According to vdW-DF3-opt1, MoNb$_{2}$Ru (P4/mmm, #123) has an electronic density of states near the Fermi level (within about 0.4 eV) of 0.584 states/eV per atom.

According to r2SCAN, Hf$_{3}$OZr (R$\bar{3}$m, #166) has an electronic density of states near the Fermi level (within about 0.4 eV) of 0.682 states/eV per atom.

At the HSE06 level, Al substituting for Ga in NbZn2Ga (P4/mmm) (1 in 8) shows an electronic density of states near the Fermi level (within about 0.4 eV) of 0.182 states/eV per atom.

According to PBEsol, Sc2PSe (R-3m) has an electronic density of states near the Fermi level (within about 0.4 eV) of 0.376 states/eV per atom.